Formula, System, Functional, Remark, "q_Bader(F, reacting atom) at the TS [e]"
Ru(0001) with its terrace covered by 4.0 F per nm², "etch step *RuO2F + *F → RuO2F2(g) (the Ru is an adatom, and takes F from the terrace), 1.01 nm² slab cell", r²SCAN+rVV10, a structure isn't fully relaxed, -0.67